Formula	Symmetry	Case	Functional	Result
IrSb	P63/mmc	(10-11) surface	PBE	work function 4.4 eV
HfOsPt₂(0001)	P3̄m1	-	r2SCAN	surface energy γ 2.0 J m-2
ThPo	Pm-3m	-	PBE	volume per atom 31 Å³/atom
BaBe₃O₄(0001)	P6̄2c	-	r²SCAN+rVV10	surface energy γ 0.9 J m-2
delafossite AgLuO₂	-	-	r2SCAN	modulus of elasticity in shear 33 GPa; Young's modulus 90 GPa
TaNbC₂	P4/mmm	-	r2SCAN	magnetic moment 0.0 Bohr magnetons per atom
AlWReO₈	P3m1	-	r2SCAN	volume per atom 15 Å³/atom
LiZnVO₄ (lithium zinc vanadate)	Cmcm	-	r2SCAN	magnetic moment 0.0 Bohr magnetons per atom